First-principles data

Zn₄SiGe₃O₁₂ (space group #8), +1% biaxial strain parallel to (010)
functional: GW (G₀W₀@PBEsol)
calculated Eg: 5.2 eV

Y₂Na₂SbCl₅ (space group #139), pressure: 1 GPa
functional: evGW@r2SCAN
calculated Eg: 1.1 eV

Ru3PtNiAl5 (space group P4mm), +1.5% shear strain between [001] and [100]
functional: HSE06
calculated Eg: 0.0 eV

Tl₃AgAu₂Ca₃ (space group #189)
functional: TM
calculated Eg: 0.0 eV

C₅H₁₀CdN₄O₄S₂ (space group #19), pressure: 4 GPa
functional: r2SCAN+D3(BJ)
calculated Eg: 4.2 eV

Sn₅Te₇ (space group #164)
functional: r2SCAN+rVV10
calculated Eg: 0.0 eV

W2Co3Ni3 (space group R32)
functional: r2SCAN
calculated Eg: 0.0 eV

C₈H₆ClN (space group #2)
functional: rVV10
calculated Eg: 3.4 eV

AuAgI₄ (space group #12)
functional: r2SCAN
calculated Eg: 0.0 eV

TaNbV2O6 (space group R3), spins ferromagnetic
functional: r2SCAN
calculated Eg: 0.0 eV

Mo₃ZrS₈ (space group #44)
functional: r2SCAN+rVV10
calculated Eg: 0.0 eV

CsIF₂ (space group #166)
functional: HSE06
calculated Eg: 3.9 eV

Sb₇O₅F₁₁ (space group #5), pressure: 5 GPa
functional: HSE06
calculated Eg: 4.9 eV

Ti₂ZrHfSe₈, freestanding sheet, uniaxial ΔL/L0 = -0.5% along the in-plane direction orthogonal to a shortest lattice vector
functional: GW (G₀W₀@r2SCAN)
calculated Eg: 0.9 eV

wurtzite ZnS (space group #186), (112̄0) plane strained biaxially by +3%, remaining dimensions unchanged
functional: HSE06
calculated Eg: 3.0 eV
lab value: unstrained ZnS (2H, P63mc): band gap 3.91 eV (2 K, gap at Gamma)

GaYO₃ (space group #221)
functional: HSE06
calculated Eg: 4.3 eV

Al₂Mo (space group #139), with the lattice vectors of CoAl₂
functional: HSE06
calculated Eg: 0.0 eV
lab value: unstrained Al2Mo (phase not stated): band gap 0 eV (metallic, no gap)

ordered Ta₀.₅Nb₀.₅N (space group #6), Pm ordered phase, 42% dissimilar pairs
functional: HSE06
calculated Eg: 0.0 eV

AlNaS₂ (space group #160)
functional: HSE06
calculated Eg: 3.5 eV

GaIn₃Ca₂B₄O₁₄ (space group #146)
functional: HSE06
calculated Eg: 4.4 eV

BaPAs (space group #11)
functional: HSE06
calculated Eg: 0.0 eV

ReMoTiSe₆ (space group #8), (010) plane strained biaxially by -3.6%, remaining dimensions unchanged
functional: SCAN
calculated Eg: 0.0 eV

BaLa2Se3 (space group P-3m1)
functional: HSE06
calculated Eg: 0.0 eV

PdFe₂Ti₃ (space group #123), +3% biaxial strain parallel to (001)
functional: WC
calculated Eg: 0.0 eV

n = 3 Ruddlesden-Popper Pb₃Ba₄O₁₀
functional: vdW-DF-cx
calculated Eg: 0.0 eV

PtNa₂C₆N₆ (space group #162), +1.5% biaxial strain parallel to (0001)
functional: PBEsol
calculated Eg: 5.7 eV

Pd₃Sr₂Sb₄ (space group #115), with the lattice vectors of Sr₂Ni₃Sb₄
functional: HSE06
calculated Eg: 0.0 eV

C₂₄H₁₈NPS (space group #2), pressure: 1 GPa
functional: HSE06+D3(BJ)
calculated Eg: 3.6 eV

LaNaRb₂F₆ (space group #87)
functional: DD-PBE0
calculated Eg: 11.6 eV

TiNb3Ga4 (space group Pmm2), +2% biaxial strain in the (001) plane
functional: r2SCAN+SOC
calculated Eg: 0.0 eV

N2Te3O2 (space group C2/c)
functional: rev-vdW-DF2
calculated Eg: 0.0 eV

W₇Ta (space group #139)
functional: OFR2
calculated Eg: 0.0 eV